Compound  Symmetry  System  Functional  Strain normal to the (0001) plane [%]
WMoS4  P-6m2  -1.5% (0001) biaxial strain  PBE+D3(BJ)  0.515
rhombohedral CsGeCl3  R3m  -0.75% biaxial strain in the (0001) plane  PBE  0.793
Ti4HfCN4  R3m  -0.75% (0001) biaxial strain  LDA  0.556
WMo3Se2Te6  P3m1  +3% (0001) biaxial strain  rev-vdW-DF2  -1.471
Nb5C2N3  R-3m  -1.2% (0001) biaxial strain  PBEsol  1.190
Li8HfO6  R-3  +1.6% (0001) biaxial strain  PBEsol  -0.933
Ir3Ni3GeSi2  P-6  -0.75% (0001) biaxial strain  PBE  0.894
Cr3FeO6  R3  -1% (0001) biaxial strain  PBE  1.077